DFT results

Q: What does rev-vdW-DF2//r2SCAN+rVV10 give for the reaction RuO4 → RuO3* + O* at a full inhibitor layer of acetylacetone (enol) (bound by Hacac → C5H7O2* + ½ H2; 2.5 per nm²) on bare Ru(0001) (1.57 nm² cell) (remark: not checked against measurements; the inhibitors move aside, over an unknown barrier)?
A: The transition-state energy relative to the separated reactants is -2.77 eV, the transition-state destabilization by the inhibitor (positive if raised), inhibited minus uninhibited surface at their respective best sites is 1.76 eV and the final-state energy with products adsorbed, relative to reactants at infinite separation is -3.83 eV.

Q: What does hybrid DFT (HSE06) give for wurtzite AlN with Er on 8.33% of the cation sites (stress-free, one quasi-random Al44Er4N48 cell, single domain) (remark: the same calculation in r2SCAN+rVV10 missed its lab check)?
A: The piezoelectric tensor component d33 is 7.4 pm/V, the piezoelectric tensor component d31 is -3.0 pm/V, the piezoelectric tensor component d15 is -2.9 pm/V and the d33,f piezo coefficient of a clamped thin film (c-axis direction) is 5.25 pm/V.

Q: What does r2SCAN+rVV10//rev-vdW-DF2 give for the O-transfer step from adsorbed CH3C(N)NC(CH2)CH2O to the Cu(111) surface, CH3C(N)NC(CH2)CH2O* → CH3C(N)NC(CH2)CH2* + O* (remark: the same calculation in rev-vdW-DF2 missed its lab check)?
A: The activation barrier relative to the adsorbed reactant is 0.99 eV.

Task: estimate the harmonic transition-state theory on rev-vdW-DF2 result for the H-transfer step from adsorbed CH3CHOH to the Co(0001) surface, CH3CHOH* → CH2CHOH* + H* (remark: this method missed its lab check on barriers).
Answer: log₁₀ of the forward rate constant kf (s⁻¹) at 200 °C 10.5, log₁₀ of the forward rate constant kf (s⁻¹) at 300 °C 10.9, log₁₀ of the forward rate constant kf (s⁻¹) at 400 °C 11.2 and log10 of the reverse rate constant in s⁻¹ at 300 °C, per site at unit coverages 6.8